Formula & System & Method & Remark & ⁶⁷Zn quadrupole coupling constant (C_Q) [MHz] & η$_Q$ \\
\hline
low-density amorphous InGaZnO$_4$ (5.53 g/cm³) & Zn atom (bonded to 4 O; 3.14 Å from the defect) at an O vacancy holding one H (charge -1; as H on metal; the missing O was bonded to 2 In and 1 Ga; nearest metals In at 1.9 Å, Ga at 1.9 Å, In at 2.1 Å, Zn at 3.9 Å and Zn at 3.9 Å) & r2SCAN meta-GGA & such values missed their lab check; a learned potential made the glass; metals trap two of the electrons, and in HSE06 such forms are almost never as stable as charge +1; the sign means little, as η is near 1 & 22.2 & 0.92 \\